With r2SCAN+SOC, we obtain for Cd5SSe3Te (space group R3m) (remark: doubtful: it includes the strain energy of another functional's geometry) a formation energy of -0.71 eV per atom. Calculations on MgCr5Se8 (space group F-43m) with SevenNet-0 (machine-learned potential) yield a formation energy of -0.64 eV per atom. With MACE-MPA-0 (machine-learned potential), we obtain for Sc3CuAg2Se6 (space group P-31m) a formation energy of -1.06 eV per atom. With r2SCAN, we obtain for InGeTe3 (space group P2_1/m) a formation energy of -0.16 eV per atom. With r2SCAN, we obtain for Cd2MgO3 (space group Cmc2_1) a formation energy of -1.77 eV per atom. Calculations on Co3Pt2Cu7 (space group P2/m) with PBEsol yield a formation energy of 0.02 eV per atom. With OFR2, we obtain for YSc2Pd3 (space group P4/mmm) (remark: doubtful: it includes the strain energy of another functional's geometry) a formation energy of -0.86 eV per atom. Calculations on Sr3Cr2O8 (space group C2) with LDA (remark: doubtful: it includes the strain energy of another functional's geometry) yield a formation energy of -2.94 eV per atom. With SevenNet-l3i5 (machine-learned potential), we obtain for Cd2HgTe3 (space group Pmn2_1) a formation energy of -0.37 eV per atom. With r2SCAN, we obtain for KCa2BiO5 (space group Immm) a formation energy of -2.13 eV per atom. Calculations on MgYIr4 (space group F-43m) with LAK yield a formation energy of -0.61 eV per atom. With r2SCAN+rVV10+SOC, we obtain for TiSn3S2Se6 (space group Cm) (remark: doubtful: it includes the strain energy of another functional's geometry) a formation energy of -0.67 eV per atom.